First-principles data

[DFT (PBEsol)] TaNbSi3As [Cm]: volume = 16.3 Å3/atom
[hybrid DFT (HSE06)] Pd2P4S5O7 [P1]: volume = 17.1 Å3/atom
[DFT (r2SCAN)] La2PtRhP2 [P-6m2]: volume = 20.9 Å3/atom
[DFT (LDA)] Zn2STe [P-4m2], +0.8% uniaxial strain parallel to [001]: volume = 22.7 Å3/atom